Simulation summary

SrHfTa₂O₈ (Cm), -0.75% (001) biaxial strain; SevenNet-0 (machine-learned potential); volume: 14 Å³/atom